DFT-r2SCAN gives an In atom (bonded to 5 O and 1 H; to 6 O without the defect; 1.95 Å from the defect) at an O vacancy holding two H (charge 0; as two H on metals; the missing O was bonded to 4 In; nearest metals In at 2.2 Å, In at 2.2 Å, In at 2.3 Å, In at 2.4 Å and Ga at 3.7 Å) in amorphous In-Ga oxide (In:Ga = 2:1) (remark: not checked against measurements; a learned potential made the glass; with the core hole its sign may differ) an initial-state In 1s core-level shift (CLS) from the mean In binding energy in the defect-free film of 0.11 eV and a defect-induced initial-state shift in the In 1s binding energy of the same atom of -0.03 eV. HSE06 ΔSCF on r2SCAN+rVV10 geometries gives a Ta atom (in C8H19N2Ta; bonded to 2 N, and to 3 O of the surface) of the adsorbed product of the step O-H* + O-Ta(NtBu)(NEt2)2* → (O)2Ta(NtBu)(NEt2)* + HNEt2 (earlier: Ta(NtBu)(NEt2)3 binds at O-H and loses NEt2 as HNEt2) on amorphous InGaZnO4 with a surface OH density of 6.9 nm⁻² (at a coverage of 0.86/nm²) (remark: its lab check passed, but had no case like this; one small patch, and a learned potential made the glass; the surface is metastable, as it has a lower form; its calibration, in a metal, may not carry over; the product may have lower forms; less sure for a transition metal in a compound) a Ta 4f7/2 BE (vs. E_vac of the adsorbate-free surface, one-point calibration to experiment) of 28.71 eV.